DFT results

Ru (space group P63/mmc), cleavage through a sheet of Ca on Ru sites in the (0001) plane, 3.95 Ca per nm² or 1 per 4 primitive cells of the plane, neutral cell, cut between atomic planes 2.13 Å apart by r²SCAN+rVV10 on r²SCAN geometries (remark: the same calculation in r2SCAN missed its lab check) → segregation energy per Ca atom from the bulk to the relaxed fracture surface (negative for an embrittler) -3.70 eV, relative change in relaxed cleavage energy compared with the pristine crystal -35.8 %
Cu (space group Fm-3m), (111) cleavage through a layer of substitutional Ca on Cu sites, 4.52 Ca per nm² or 1 per 4 primitive cells of the plane, neutral cell, cut between atomic planes 2.06 Å apart by RPBE on rescaled r²SCAN geometries (remark: the same calculation in r2SCAN missed its lab check) → segregation energy per Ca atom from the bulk to the relaxed fracture surface (negative for an embrittler) -2.16 eV, relative change in relaxed cleavage energy compared with the pristine crystal -66.6 %